Computed values

Calculations on TiCoPtZn (space group F-43m) with PBEsol+DMFT (remark: not the ground state) yield a largest long-lived d-shell local moment in the paramagnetic state of 0.746 Bohr magnetons, a maximum instantaneous local moment of a d shell of 1.595 Bohr magnetons and a mass enhancement m*/m of 2.272. With PBEsol+DMFT, we obtain for iron(III) arsenate (FeAsO₄) (space group I4₁/a, no. 88) (at a pressure of 6 GPa) a largest long-lived d-shell local moment in the paramagnetic state of 4.742 Bohr magnetons and a maximum instantaneous local moment of a d shell of 4.766 Bohr magnetons. Calculations on MnZnCd2In3 (space group C2/m) with PBEsol+DMFT yield a largest long-lived d-shell local moment in the paramagnetic state of 3.457 Bohr magnetons and a maximum instantaneous local moment of a d shell of 3.594 Bohr magnetons. With PBEsol+DMFT, we obtain for TaRuCoAl (space group Pmmm, no. 47) a largest long-lived d-shell local moment in the paramagnetic state of 0.441 Bohr magnetons, a maximum instantaneous local moment of a d shell of 1.453 Bohr magnetons and a mass enhancement m*/m of 1.538. With PBEsol+DMFT, we obtain for C15 TiCo₂ (space group Fd3̄m, no. 227) a largest long-lived d-shell local moment in the paramagnetic state of 0.229 Bohr magnetons, a maximum instantaneous local moment of a d shell of 1.633 Bohr magnetons and a mass enhancement m*/m of 1.399. With PBEsol+DMFT, we obtain for Y4FeRuCo2 (space group Pm) (+0.75% biaxial strain in the (010) plane) a largest long-lived d-shell local moment in the paramagnetic state of 0.978 Bohr magnetons, a maximum instantaneous local moment of a d shell of 2.002 Bohr magnetons and a mass enhancement m*/m of 1.711. With PBEsol+DMFT, we obtain for NbCrN (space group P4/nmm) (-0.8% biaxial strain in the (100) plane) a largest long-lived d-shell local moment in the paramagnetic state of 0.120 Bohr magnetons, a maximum instantaneous local moment of a d shell of 1.903 Bohr magnetons and a mass enhancement m*/m of 1.215. Calculations on Co₅Ag₃ (space group Pmm2, no. 25) with PBEsol+DMFT yield a largest long-lived d-shell local moment in the paramagnetic state of 1.555 Bohr magnetons, a maximum instantaneous local moment of a d shell of 1.820 Bohr magnetons and a mass enhancement m*/m of 4.547.